We ran r2SCAN and r2SCAN+rVV10 on barium copper thorium selenide (Ba<sub>2</sub>Cu<sub>2</sub>ThSe<sub>5</sub>) (C2/m) and found that its ω<sub>LO</sub>,max is 219 cm-1.

When sodium calcium iridium hydride (NaCaIrH<sub>6</sub>) (F-43m) is calculated with DFT-r2SCAN, the ω<sub>LO</sub>,max is 1822 cm-1.

We ran DFT-r2SCAN on ordered CuIn<sub>0.5</sub>Al<sub>0.5</sub>S<sub>2</sub> (I-4) and found that its ω<sub>LO</sub>,max is 450 cm-1.

When KV(SO4)2 (C2/m) is calculated with r2SCAN+U and HSE06, the ω<sub>LO</sub>,max is 1297 cm-1.

When Ba<sub>2</sub>GeO<sub>4</sub> (Pnma) is calculated with DFT-r2SCAN, the ω<sub>LO</sub>,max is 757 cm-1.

We ran DFT-r2SCAN on Ca<sub>7</sub>NbSi<sub>2</sub>N<sub>9</sub> (P2<sub>1</sub>/m) and found that its ω<sub>LO</sub>,max is 909 cm-1.

We ran DFT-r2SCAN on NaSO<sub>2</sub> (P2/c) and found that its ω<sub>LO</sub>,max is 1134 cm-1.

When CuZnV2O7 (C2) is calculated with r2SCAN and HSE06, the ω<sub>LO</sub>,max is 1011 cm-1.